According to r2SCAN, an O atom (bonded to 4 In; 3.51 Å from the defect) at an O vacancy holding one H (charge -1; as H on metal; the missing O was bonded to 4 In; nearest metals In at 2.2 Å, In at 2.3 Å, In at 2.5 Å, In at 2.6 Å and Ga at 3.5 Å) in amorphous InGaZnO_x (In/Ga/Zn molar ratio 3/1/1) (remark: not checked against measurements; a learned potential made the glass; it may ionize in a larger cell; metals trap two of the electrons, and in HSE06 such forms are almost never as stable as charge +1; without the cell's charged background, about 0.2 eV higher per unit of positive charge; with the core hole its sign may differ) has an initial-state O 1s core-level binding energy shift relative to the O average in the defect-free film of 0.44 eV and an O 1s binding energy shift without final-state effects, relative to the same atom in the absence of the defect of 0.02 eV.
At the r2SCAN level, near-interface H interstitial in the o-HfO₂(100)/a-SiO₂ stack (1.9 Å deep in the amorphous SiO₂ measured from interface #1, number of bonds: 1 to O for charge +1 e, 1 to Si for charge -1 e) (remark: one site in one model; its depth differs with its charge; the same calculation in HSE06 missed its lab check) shows a (+1/-1) charge transition level above the VBM of orthorhombic HfO₂ of 3.26 eV.
According to r²SCAN + one-dimensional multiphonon theory with HSE06 coupling, Ge on Si's site next to N on Si's site in diamond cubic Si in Fd-3m (net spin 0 μB at charge +1 and 1 μB at charge 0) (remark: the carrier changes its orbital on the way; such values missed their lab check badly, and real capture can be far faster) has a hole capture cross-section σ_p at 300 K via direct multiphonon emission, defect charge q = 0 before capture of 1.9e-15 cm².
At the RPBE on r²SCAN+rVV10 geometries level, the TiN/Al₀.₆₇Sc₀.₃₃N/TiN stack in short circuit ((0001)-oriented wurtzite film, Ti-terminated (111) electrodes) (8 cation monolayers, minority cation in zigzag chains, rock-salt TiN adapted to the film's in-plane lattice, sharp single-domain model, top contact with its interfacial metal plane replaced by Pt, polarization pointing from the bottom interface toward the top) (remark: the same calculation in HSE06 missed its lab check; the electrode is strained by up to 5.6%; an electrode reconstructed) shows a Schottky barrier for electrons Φ_Bn (P away from the contact) of 0.59 eV, an E_C − E_F at the interface that the polarisation points towards of 2.09 eV, a Φ_p (P pointing away from the interface) of 2.44 eV and a hole Schottky barrier height with polarization pointing toward the interface of 0.94 eV.
According to optB88-vdW//rev-vdW-DF2, the reaction Rh(hfac)(CO)2* → Rh(CO)2* + hfac* on Rh(111) precovered with 7.6 O per nm² (1.57 nm² cell, hfac: hexafluoroacetylacetonate) (remark: the same calculation in rev-vdW-DF2 missed its lab check on clean surfaces' barriers; the layer rearranges into a higher form than its reference, and a lower one may exist; the layer has a lower arrangement that the search missed; the barrier may be too high, as the path starts above the reactants' lowest state; the search may have missed a lower arrangement of the layer) has a transition-state energy relative to the adsorbed reactant of 2.64 eV.
According to r²SCAN+rVV10, a vacuum-separated Hf₀.₅Zr₀.₅O₂ (100) slab containing 8 cation planes and constructed from the tetragonal structure (space group P42/nmc) (orientation given for a 3.6 Å × 3.6 Å × 5.2 Å cell, alternating hafnium and zirconium planes, biaxial strain ε = -3%, bare surfaces) (remark: not checked against measurements; the film left that phase as it relaxed, and what it became depends on the search; the k-mesh can miss a band edge) has a VBM depth below the mean vacuum level of the two faces of 6.08 eV and an EA (average of both surfaces) of 2.38 eV.
At the rev-vdW-DF2//r²SCAN+rVV10 level, the reaction H2O(g) → O(surface) + H2(g) on initially bare ZrN(100), after adsorbing 1.2 O per nm² (0.84 nm² cell) (remark: not checked against measurements; a rebuilt layer, which a real surface needn't reach) shows a mean ΔE_rxn from zero up to this coverage of -0.91 eV.
According to HSEsol, Hf on Y's site next to a vacancy of O in cubic Y2O3 in Ia-3 (in its lowest form at each charge) (remark: the supercell may bias an open shell's anisotropy; not checked against measurements) has a minimum dE_f/dε over defect orientations for biaxial tensile strain in the (001) plane, charge state 0 of 38 meV/%, a maximum dE_f/dε over defect orientations for biaxial tensile strain in the (001) plane, charge state 0 of 48 meV/%, a strain sensitivity of the defect formation energy under [110] uniaxial tensile stress, signed minimum over orientations (q = 0) of -5 meV/% and a strain derivative of the defect formation energy for uniaxial stress along [110] (tensile strain positive), charge state 0, maximum over defect orientations of 42 meV/%.
At the LAK on r²SCAN geometries level, InGaZnO4 (R3m) with Sc on 6.25% of the Zn sites (7.7×10²⁰ cm⁻³) (crystal with Ga and Zn in separate layers, periodic array of neutral dopants, at the undoped r2SCAN lattice, no spin-orbit coupling) (remark: not checked against measurements) shows a doped-to-undoped band velocity ratio at the Fermi surface, corrected for supercell band folding of 0.99, a fraction of spectral weight remaining in the unfolded band at the Fermi surface (FS) of 99 %, a Sc contribution to the band at the Fermi level of 0.4 % and a projection of the pristine host band onto the atom the dopant replaces, at the Fermi surface of 0.5 %.
According to r²SCAN+rVV10, a neutral Te atom on Ge's site in H-passivated Ge(110) (1.36 nm² surface cell) (remark: includes a rearrangement of the surface) has a mean Te–host bond length d_avg at a site in the second atomic layer of 2.68 Å.
At the r²SCAN+rVV10 level, HfI4 adsorbed on bare monoclinic ZrO2(-111) (coverage 0.75 per nm², intact) shows a surface distortion energy of 2.73 eV, a ΔE_def of the adsorbate of 2.69 eV, an adsorbate-surface interaction energy E_int at the adsorbed geometry of -9.25 eV, an E_ads,nl (nonlocal dispersion part of the adsorption energy) of -0.88 eV, a zero-point vibrational energy difference upon adsorption of 0.02 eV and a largest harmonic wavenumber of the adsorbed species of 190 1/cm.
At the r²SCAN+rVV10 level, an isolated H atom on the clean (101) surface of anatase-phase TiO₂ (remark: this method missed its lab check on barriers) shows an E_d (hopping, easiest direction) of 0.774 eV and a hopping diffusion barrier E_hop along the next-easiest direction after the easiest of 1.335 eV.
At the r²SCAN-D4/SMD//B3LYP-D4 level, the reaction in water in which H₂SO₅ oxidizes the Si–H bond of Si(SiH₃)(OH)₂–H (a molecular model of silicon) (stepwise oxidation mechanism, with 3 additional explicit waters, etchant as a preformed complex at 1 M) (remark: this method missed its lab check; the change with temperature is unreliable) shows a log10 of the pseudo-first-order Eyring rate constant per bond in s⁻¹ at 80 °C and 1 mol/L preassociated etchant of 4.0 and a log10 of the pseudo-first-order Eyring rate constant per bond in s⁻¹ at 130 °C and 1 mol/L preassociated etchant of 4.0.
At the ωB97X-D3(BJ) level, gaseous PtCl2(PMe3) (name: dichloro(trimethylphosphine)platinum) shows a center-to-ligand d_min(Pt–Cl) of 2.265 Å, a longest center-to-ligand Pt–Cl distance of 2.280 Å, a distance between Pt and P of 2.141 Å, a chlorine–platinum–chlorine angle of 171 degrees, a smallest chlorine–platinum–phosphorus angle of 90 degrees and a widest Cl–Pt–P angle of 99 degrees.
According to PW6B95-D3(BJ)//ωB97X-D3(BJ), the entrance-channel complex of the gas-phase B(CH₃)₃ + N₂H₄ → B(CH₃)₂(NHNH₂) + CH₄ protolysis (total electron spin 0) (remark: not checked against measurements) has an enthalpy relative to the separated reactants at 298 K of -69.5 kJ/mol.
At the rev-vdW-DF2 on r²SCAN+rVV10 geometries level, one He atom in borosilicate glass with a 4:15 molar ratio of boron to silicon (model composition Si₃₀B₈O₇₂) (at one cell's bottleneck, in a ring of 8 Si, 2 B and 10 O atoms, centred 1.99 Å from the nearest atom of the undisturbed glass, closest contact He to O 2.23 Å) (remark: not checked against measurements; the glass is a bond-switching model) shows a permeation activation energy E_P (maximum along the most favorable pathway through the glass, measured from the free gas) of 0.45 eV and an overall diffusion barrier along the optimal minimum-energy path (MEP) through the glass, referenced to the lowest-energy site of 0.52 eV.
According to RPBE//r²SCAN+rVV10, the reaction O-Zr(NMe2)3* + H2O → O-Zr(NMe2)2(OH)* + HNMe2 (co-reactant's ligand exchange; following O-H* + Zr(NMe2)4 → O-Zr(NMe2)3* + HNMe2; the grafted Zr is bonded to two O of the surface) on hydroxylated monoclinic HfO₂(-111) with 2.3 terminal and 2.3 bridging OH/nm² (1.31 nm² surface cell) (remark: r2SCAN+rVV10 missed its lab check on barriers; the barrier may be largely the molecule's release from another site) has an activation barrier from the adsorbed state of 1.20 eV, an E_TS − E(separated reactants) of 0.59 eV and an energy barrier of the reverse surface reaction, from adsorbed products of 1.11 eV.
According to r2SCAN, Ga on As's site near the interface of Al2O3 on cation-terminated In0.5Ga0.5As(001) (5.0 Å into the In0.5Ga0.5As from interface 1, the upper cation-terminated (001) face of In0.5Ga0.5As against Al2O3, at a site bonded to 2 Ga + 2 In) (remark: one site in one model; one charge is only metastable; the same calculation in HSE06 missed its lab check) has a (0/-1) charge transition level above the VBM of In₀.₅Ga₀.₅As of 0.21 eV and a (-1/-2) charge transition level above the VBM of In₀.₅Ga₀.₅As of 0.57 eV.
At the rev-vdW-DF2 level, gaseous Mg(C14H29OSi2)2 (C14H29OSi2 has SMILES C[Si](C)(C)[CH-]C=C(CC1CCCO1)[Si](C)(C)C) (from the crystal with space group Pccn, 4 formula units per primitive cell) shows a permanent dipole moment of 8.10 D, a mean r(Mg–O) of 2.092 Å and a mean r(Mg–C) of 2.160 Å.
According to harmonic transition-state theory on optB88-vdW//rev-vdW-DF2, the reaction Ta(N(CH3)2)5(NH)* → Ta(HN(CH3)2)(N(CH3)2)4N* on N-terminated ε-TaN(10-11) (remark: the same calculation in rev-vdW-DF2 missed its lab check on barriers; only an estimate, as no saddle converged) has a base-10 logarithm of the forward reaction rate constant in s⁻¹ at 200 °C of 2.8, a base-10 logarithm of the forward reaction rate constant in s⁻¹ at 300 °C of 4.9, a base-10 logarithm of the forward reaction rate constant in s⁻¹ at 400 °C of 6.3 and a lg(k_rev/s⁻¹) at 300 °C of 2.8.
According to LAK on r²SCAN geometries, an O atom (bonded to 2 In and 1 Ga; 3.90 Å from the defect) at an O vacancy holding one H (charge +1; as H on metal; the missing O was bonded to 2 In and 1 Ga; nearest metals In at 1.9 Å, Ga at 2.0 Å, In at 2.5 Å, In at 3.4 Å and In at 3.4 Å) in In-Ga-O in the amorphous phase (In:Ga at. ratio 2:1) (remark: such values missed their lab check; a learned potential made the glass) has a ¹⁷O quadrupolar coupling constant C_Q of 4.27 MHz.
According to HSE06, a Ca-on-Al substitution in rhombohedral LaAlO₃ (remark: a charge may not be stable; not checked against measurements) has an emission linewidth at 300 K for electron capture by the 0 charge state of 0.78 eV.
At the HISS level, a Ca-on-In substitution in bixbyite In₂O₃ (In site in a shell of 6 O, mean radius 2.18 Å, charge states +1 and 0 with net moments of 2 μB and 1 μB respectively) (remark: the same atoms are lower as another defect; the host also self-traps holes; such values missed their lab check) shows an E_opt (vertical), hole photoionization to the valence band from charge +1 of 2.28 eV.
According to r2SCAN, a Ge-on-Si substitution in orthorhombic Si₂N₂O in #36 (spin-polarized, total moment 1 μB at charge state -1 and 0 μB at charge state -2) (remark: one charge is never the lowest (negative U); it has rearranged away from the named sites; the same atoms are lower as another defect; one vibration describes it poorly; such barriers missed their lab check, and real ones can be far lower) has a classical electron trapping barrier from configuration-coordinate potential energy curves, defect charge -1 before capture of 0.29 eV and a Marcus barrier for electron capture in charge state -1 of 0.06 eV.
At the RPBE on r²SCAN+rVV10 geometries level, an orthorhombic (Pca2_1) Hf₀.₅Zr₀.₅O₂(001) ferroelectric capacitor with Ti-terminated TiN(111) electrodes at zero bias (8 cation planes thick, ordered alloy, rock-salt TiN strained to fit the film, abrupt single-domain model, polarization counted from cubic fluorite, with Nb in place of all the outermost cations and 1/2 O added for each outermost cation at its top interface, polarized away from the top interface) (remark: not checked against measurements; the film became distorted at an interface) shows an electric field across the film thickness (negative when opposing the polarisation) of -6.9 MV/cm.
At the PBEsol at r²SCAN's lattice level, a pair made of a Sn substitutional and a native C interstitial in cubic diamond (C) (charge -2, Cs symmetry, local vibrational mode: the 2nd highest of 6 found about its light atoms) (remark: the defect has a further local mode, which wasn't calculated) shows a harmonic wavenumber ν̃ of 1636 1/cm.
At the BEEF-vdW on rev-vdW-DF2 geometries level, an ordered monolayer of the amine C6H7N (R-NH2 → RNH2*, R = phenyl) on bare Mo(110) substrate (surface density 4.09 molecules per nm², 2 in each cell) (remark: this kind of calculation missed its lab check; such changes were mostly too negative) shows a work function change upon coating of -1.99 eV.
According to rev-vdW-DF2, atomic Ru adsorbed on Ru/Si-terminated CsCl-type RuSi(110) precovered with 14.4 Si per nm² (surface cell area 0.97 nm²) (remark: this method missed its lab check on clean surfaces) has a formation energy referenced to solid Ru of -0.45 eV and a shift in adsorption energy vs. the clean surface (positive if weaker) of -2.30 eV.
According to HSE06 on r²SCAN geometries, an O atom (bonded to 3 In; 2.69 Å from the defect) at an O vacancy holding one H (charge -1; as H on metal; the missing O was bonded to 1 In, 1 Ga and 2 Zn; nearest metals Zn at 1.6 Å, Ga at 1.7 Å, Zn at 2.0 Å, In at 2.6 Å and Zn at 3.2 Å) in amorphous InGaZnO_x (In/Ga/Zn molar ratio 4/2/3) (remark: such values missed their lab check; a learned potential made the glass; it may ionize in a larger cell; metals trap two of the electrons, and in HSE06 such forms are almost never as stable as charge +1) has a ¹⁷O quadrupolar coupling constant C_Q of 6.11 MHz.
At the transition-state theory with Eckart tunneling on PBE0-D3(BJ)//ωB97X-D3(BJ) level, the oxidative addition RhCl₃(g) + PH₃(g) → RhH(PH₂)Cl₃(g) (remark: the same calculation in ωB97M-V missed its lab check on rates; a ground state's spin is unsure; spin-contaminated; a lower saddle may exist; overstated, as the saddle lies below the reactants; may be far slower at low pressure; the pair may be trapped as a complex) shows a decadic logarithm of the reaction rate constant in cm³ per molecule per second at 100 °C in the high-pressure limit of -9.4, a decadic logarithm of the reaction rate constant in cm³ per molecule per second at 200 °C in the high-pressure limit of -9.7, a decadic logarithm of the reaction rate constant in cm³ per molecule per second at 300 °C in the high-pressure limit of -10.2 and a decadic logarithm of the reaction rate constant in cm³ per molecule per second at 400 °C in the high-pressure limit of -10.5.
At the PBE0-D3(BJ)/SMD//B3LYP-D4 level, hydrolytic cleavage of the zirconium–oxygen bond of the ZrO₂ model compound Zr(OH)F₂-OZr(OH)₃ by H2O in an aqueous medium (hydrolysis in pure water, 3 additional explicit water molecules) (remark: this method missed its lab check; the change with temperature is unreliable; the metal has fewer neighbors than in many solids, so may react far more easily than its film; the metal may hold too few waters; ωB97M-V's barriers on metals are below measured ones; forms with a further bridge, which can be much lower, were left out) shows a log10 of the reaction rate per bond in 1/s from the Eyring equation for pure water at 80 °C of 6.0 and a log10 of the reaction rate per bond in 1/s from the Eyring equation for pure water at 160 °C of 7.1.
At the HSE06 level, an Au-on-Al substitution in w-AlN (charge +1, spin 3/2, about C3v symmetry, nucleus: N with 3 Al at 1.89 to 1.90 Å and 1 Au at 2.12 Å, 2.12 Å from the atom with the most spin) shows a p-orbital spin population in the atom's PAW sphere of 0.283 electrons.